Simulation summary

r2SCAN run on MgLa4 (I4/mmm) finished: formation energy = -0.07 eV/atom
r2SCAN run on In3CuP2Se2 (P-4m2) finished: formation energy = -0.47 eV/atom
r²SCAN+rVV10 run on NbThC2 (Pnma) finished: formation energy = -0.57 eV/atom
r²SCAN+rVV10 run on CaY3Se4 (Cmmm) finished: formation energy = -2.10 eV/atom
r2SCAN run on Ge5Te6 (R-3m) finished: formation energy = -0.02 eV/atom
r2SCAN run on Al8Mn4Lu (I4/mmm) finished: formation energy = -0.36 eV/atom
r2SCAN run on Ba3O2Br (P21/m) finished: formation energy = -2.49 eV/atom
rev-vdW-DF2 run on Al2Mg2S5 (P-3m1) finished: formation energy = -1.33 eV/atom
HSE06+D3 run on CClF3 (Cmc21) finished: formation energy = -1.55 eV/atom
r2SCAN run on Al2HgS4 (I-4) finished: formation energy = -0.99 eV/atom
r2SCAN run on Pt4Ho3 (R-3) finished: formation energy = -1.37 eV/atom
r²SCAN+rVV10 run on Cu2KSe2 (I4/mmm) finished: formation energy = -0.64 eV/atom
r2SCAN run on Mg8Ag (I4/mmm) finished: formation energy = -0.02 eV/atom
HSE06 run on NaCd2BO4 (I-42m) finished: formation energy = -1.62 eV/atom
r2SCAN run on WTaC (P3m1) finished: formation energy = -0.36 eV/atom
r²SCAN+rVV10 run on SrB2O4 (Pbcn) finished: formation energy = -2.95 eV/atom